With r2SCAN, we obtain for B diffusion along the Σ5 (001) twist grain boundary in fcc Ir (remark: this method missed its lab check) a segregation energy from the Ir lattice interior, most stable bulk site as reference (negative = stable segregation) of -1.37 eV.